First-principles data

MgZn3S4 [I-42m] by r2SCAN meta-GGA → powder d 5.79 pm/V, largest d with pump and harmonic polarised alike 7.91 pm/V, Miller ratio 0.094 pm/V
NaClO3 [P213] by r2SCAN meta-GGA → powder d 0.26 pm/V, largest d with pump and harmonic polarised alike 0.36 pm/V, refractive index 1.525, Miller ratio 0.114 pm/V [measured: refractive index 1.5151 (G0_3, at 589 nm)]